Task: estimate the PBEsol result for adsorbed atomic I on the (111) surface of cubic Cu in Fm-3m (I adsorbed at the A-type step (close-packed, square microfacet) of unreconstructed (557), terrace width 12.4 Å, 7.6 Å of step per I, coordinated to 1 Cu at the step foot, 1 at the step edge and 2 on the terrace).
Answer: height above the unrelaxed step edge 0.25 Å, offset from the unrelaxed step edge towards the lower terrace 2.69 Å and shortest I-Cu distance 2.66 Å